Formula & Space group & Case & Functional & Remark & e²Qq/h for ⁶³Cu [MHz] \\
\hline
alpha-quartz SiO2 & P3221 & Ga on Si's site next to interstitial Cu, charge -1, spin 1/2, about C1 symmetry, nucleus: Cu with 2 O at 1.96 to 2.29 Å and 1 Si at 2.34 Å, part of the defect and with the most spin & PBEsol on HSE06 geometries & not checked against measurements; this charge is never the stable one & 29.3 \\